At the PBEsol level, ZnHgAs2P2 (space group R3m) (1 + 1 superlattice) shows a heat of formation of 0.14 eV/atom.
At the PBEsol level, tetragonal MnVRh2 intermetallic (space group No. 123) (1/1 superlattice) (remark: not the ground state) shows a D_calc of 9.812 g/cm3, a mean nearest-neighbour distance of 2.611 angstrom, an a of 2.727 angstrom, a c lattice constant of 7.093 angstrom, an average distance from V to its 12 nearest neighbors of 2.644 angstrom and an average distance from Mn to its 12 nearest neighbors of 2.667 angstrom.
According to SOGGA, hexagonal AgIn2 intermetallic (space group No. 194) has an average DOS within approximately ±0.4 eV of the Fermi level of 0.354 states/eV per atom.
According to MACE-MPA-0 (machine-learned potential), tetragonal CoInSn intermetallic (space group No. 127) (1/1 superlattice) has a Hill-averaged shear modulus G_H of 47.04 GPa, a Hill-averaged Young's modulus of 120.0 GPa, a Voigt-Reuss-Hill Poisson ratio ν_VRH of 0.276, a speed of sound (longitudinal, polycrystalline) of 4.177 km/s, a polycrystalline shear wave velocity of 2.324 km/s and an elastic-constant Debye temperature T_D of 290.9 K.
According to EAM (force field), tetragonal Fe2Pt2NiAuCu2 (space group No. 115) (2/2 superlattice) has an average volume per atom of 12.6 Å³ per atom.
At the SevenNet-0 (machine-learned potential) level, tetragonal LaYPt4Ga4 intermetallic (space group No. 129) (2/2 superlattice) shows a bulk elastic modulus of 107 GPa.
According to HSE06, Cs2MnCdBr6 (space group P-3m1) (1 + 1 superlattice) has a theoretical bandgap energy of 3.96 eV.
At the LDA level, monoclinic indium gallium aluminum antimonide In2GaAlSb4 (space group No. 8) shows a heat of formation of -0.10 eV/atom.